Simulation summary

formula; symmetry; system; theory; remark; electron affinity [eV]
Na4HgP2; R-3m, #166; (11-20) slab, t_film = 7.5 Å; revTPSS; -; 2.79
NaAgF2; C2/m, #12; (1 0 0) slab, t_film = 5.4 Å; DFT (LDA); -; 4.04
Cs4CrTe4; I-42m, #121; (1 1 0) slab, t_film = 10.6 Å; BEEF-vdW; -; 3.15
AgBO2; I-42d, #122; (1 1 0) slab, t_film = 14.8 Å; DFT (r2SCAN); -; 4.06
WAlO4; P21/c, #14; (0 0 1) slab, t_film = 10.0 Å; hybrid DFT (HSE06); doubtful; 4.19
Cs2ThI6; -; (111) surface slab, ≈14-Å-thick layer, indices in the ordered crystal's lattice basis; DFT (r2SCAN); -; 2.57
In3Al2N2P3; R3m, #160; (11-20) slab, t_film = 7.6 Å; rMS-RPBEl; -; 4.25
CuC4N2H4Cl2; C2/m, #12; nanosheet, 1L; HISS; -; 3.82
HfPtS3Se; -; P incorporated on the Se sublattice in a sheet, 16.7% P-doped; r2SCAN+D3(BJ); doubtful; 5.46
BaGeOsO6; P312, #149; (11-20) slab, t_film = 5.2 Å; vdW-DF3-opt1; -; 3.90
RbCdInCl6; P312; (11-20) surface, 13.3 Å film; DFT (PBEsol); -; 4.13
KLaS2; R-3m, #166; (11-20) slab, t_film = 10.6 Å; HSE12s; -; 1.90